formula  symmetry  case  functional  remark  result
BaRu₂Ge₂  Fddd  -  r²SCAN  -  first-shell Ba bond distance (max.) 3.738 Å
BaPdF₅  Immm  biaxial ε_∥ = +1%, (001) plane  r²SCAN  -  first-shell Ba bond distance (max.) 2.633 Å; ε_⊥ (normal to the (001) plane) -0.132 %
BaSiP₂O₈  C2/m  biaxial ε_∥ = -0.8%, (001) plane  HSE06  -  first-shell Ba bond distance (max.) 2.958 Å; ε_⊥ (normal to the (001) plane) 0.361 %
Ba₂Sr₂Se₃Te  Pmmm  biaxial ε_∥ = +1%, (001) plane  HSE06  -  first-shell Ba bond distance (max.) 3.390 Å; ε_⊥ (normal to the (001) plane) -0.711 %
BaSb₃  P2₁/c  biaxial ε_∥ = -2.4%, (001) plane  HSE06  -  first-shell Ba bond distance (max.) 3.881 Å; ε_⊥ (normal to the (001) plane) 2.093 %
BaSr₃Pt₄Te₄  C2/m  under uniaxial strain of -1% in the [010] direction  r²SCAN  -  first-shell Ba bond distance (max.) 3.539 Å; mean strain normal to the load axis 0.383 %
BaNb₂O₆  Pmma  -  r²SCAN  -  first-shell Ba bond distance (max.) 2.864 Å
BaSrGeAs₂  P2₁  biaxial ε_∥ = +1.5%, (001) plane  r²SCAN  -  first-shell Ba bond distance (max.) 3.847 Å; ε_⊥ (normal to the (001) plane) -0.639 %
BaCoO₂  Cmme  -  PBEsol  -  first-shell Ba bond distance (max.) 3.245 Å
orthorhombic BaSi₂  -  under 8 GPa pressure  r²SCAN  -  first-shell Ba bond distance (max.) 3.498 Å; relative volume change -15.54 %
BaSnBi₂  Cmcm  biaxial ε_∥ = +3%, (100) plane  r²SCAN  -  first-shell Ba bond distance (max.) 4.493 Å; ε_⊥ (normal to the (100) plane) -4.226 %
BaLaZnNbO₆  P1  under uniaxial strain of -2% in the [001] direction  PBEsol  -  first-shell Ba bond distance (max.) 3.157 Å; mean strain normal to the load axis 0.732 %
Ba₂InTe₄  P2₁/m  biaxial ε_∥ = +3%, (001) plane  r²SCAN  -  first-shell Ba bond distance (max.) 4.316 Å; ε_⊥ (normal to the (001) plane) -2.301 %
BaGa₂Se₄  Cccm  -  r²SCAN  -  first-shell Ba bond distance (max.) 3.412 Å
BaCuO₂  Cmmm  under uniaxial strain of +1.6% in the [010] direction  r²SCAN  -  first-shell Ba bond distance (max.) 2.887 Å; mean strain normal to the load axis -0.372 %
Ba2ZnO3  Immm  +1% uniaxial strain along [100]  HSE06  -  first-shell Ba bond distance (max.) 2.840 Å; mean strain normal to the load axis -0.232 %
Ba₂Lu₂O₅  Ima2  biaxial ε_∥ = -0.75%, (100) plane  r²SCAN  -  first-shell Ba bond distance (max.) 2.935 Å; ε_⊥ (normal to the (100) plane) 0.802 %
Ba2ScNbO6  Amm2  -4.5% biaxial strain in the (010) plane  PBEsol  -  first-shell Ba bond distance (max.) 3.006 Å; ε_⊥ (normal to the (010) plane) 3.009 %
brownmillerite Ba₂In₂O₅  -  under uniaxial strain of +1% in the [010] direction  r²SCAN  -  first-shell Ba bond distance (max.) 2.879 Å; mean strain normal to the load axis -0.324 %
Ba₂IrPtIn₄  Amm2  under uniaxial strain of +1% in the [010] direction  r²SCAN  -  first-shell Ba bond distance (max.) 3.761 Å; mean strain normal to the load axis -0.435 %
BaPdS2  Cmcm  -3% biaxial strain in the (001) plane  HSE06  -  first-shell Ba bond distance (max.) 3.433 Å; ε_⊥ (normal to the (001) plane) 1.865 %
BaCaNH  P6₃mc  under uniaxial strain of +1.2% in the [0001] direction  HSE06  doubtful: two programs disagree under PBEsol  first-shell Ba bond distance (max.) 2.720 Å
BaCu2Se2  Pnma  -1.5% biaxial strain in the (001) plane  r²SCAN  -  first-shell Ba bond distance (max.) 3.641 Å; ε_⊥ (normal to the (001) plane) 1.050 %
BaScAgSe₃  P2₁/m  biaxial ε_∥ = -1.6%, (001) plane  r²SCAN  -  first-shell Ba bond distance (max.) 3.646 Å; ε_⊥ (normal to the (001) plane) 1.698 %
Ba₂Bi₂O₅  P2₁/c  under uniaxial strain of +1.5% in the [010] direction  r²SCAN  -  first-shell Ba bond distance (max.) 3.147 Å; mean strain normal to the load axis -0.745 %
Na₂BaSrB₂O₆  Cm  biaxial ε_∥ = +2%, (100) plane  HSE06  -  first-shell Ba bond distance (max.) 3.480 Å; ε_⊥ (normal to the (100) plane) -1.241 %
BaCaPb  Pnma  under 3 GPa pressure  r²SCAN  -  first-shell Ba bond distance (max.) 4.510 Å; relative volume change -8.569 %
Ba₃SrFe₂Se₉  P3m1  under 6 GPa pressure  r²SCAN  not the ground state; doubtful  first-shell Ba bond distance (max.) 3.626 Å
BaNiPb₂  Cmcm  -  r²SCAN  -  first-shell Ba bond distance (max.) 3.882 Å
Ba₃In₂As₂P₂  Cm  biaxial ε_∥ = -1.5%, (001) plane  HSE06  -  first-shell Ba bond distance (max.) 3.788 Å; ε_⊥ (normal to the (001) plane) 0.235 %
BaSiO3  P212121  at 3 GPa  r²SCAN  -  first-shell Ba bond distance (max.) 3.038 Å; relative volume change -4.529 %